First-principles data

Formula & Space group & Method & Formation energy per atom [eV per atom] \\
\hline
NaBi3O4Br2 & Amm2 & DFT (r2SCAN) & -1.43 \\
ScBeAs & P6$_3$/mmc & DFT (r2SCAN) & -0.81 \\
Cs3Sn2I2Cl5 & I4/mmm & r²SCAN+rVV10 & -1.64 \\
Cs$_2$Na$_3$(CN$_2$)$_2$(N$_3$) & Fmm2 & DFT (r2SCAN) & -0.41 \\